Calculated properties

| Formula | Symmetry | Theory | Remark | E$_{mix}$ (ref. Mg$_2$Ge and Ba$_2$Ge, both Fm$\bar{3}$m) [meV atom⁻¹] |
|---|---|---|---|---|
| BaGeMg | #216 | DFT-LDA | - | 5.660 |
| Ba$_3$Ge$_2$Mg | #224 | DFT (r2SCAN) | doubtful: the cell and its end members may not have kept one structure | 163.9 |
| Ba$_3$Ge$_4$Mg$_5$ | #215 | DFT-LDA | doubtful: the cell and its end members may not have kept one structure | 77.95 |